Calculated properties

DFT (r2SCAN) predicts that Bi<sub>2</sub>MoO<sub>6</sub> (space group Pca2<sub>1</sub>, orthorhombic) has a density of 8.07 g/cc, a signed distance to the hull of all other phases (positive above) of -19 meV atom⁻¹ and a crystal binding energy relative to isolated atoms of 4.77 eV/atom. When it is measured, the density is 8.26 g/cm³ (γ, observed density).
r2SCAN+rVV10 gives CuW<sub>3</sub>Te<sub>2</sub>I<sub>3</sub> (space group P-1, triclinic) (ISPIN = 1) a density of 8.39 g/cc and a crystal binding energy relative to isolated atoms of 4.35 eV/atom.